With MACE-MPA-0 (machine-learned potential), we obtain for Ni<sub>5</sub>Pd<sub>2</sub>Zn in #139 a formation enthalpy of -0.04 eV per atom.